{"compound": "H2O/Ru(0001) precovered with p-cymene at a density of 0.6 nm⁻²", "system": "1.59 nm² cell, cymene: p-cymene", "method": "rev-vdW-DF2", "nearest surface Ru distance from adsorbate O [Å]": 2.31, "O-H bond length of the adsorbed species [Å]": 0.98}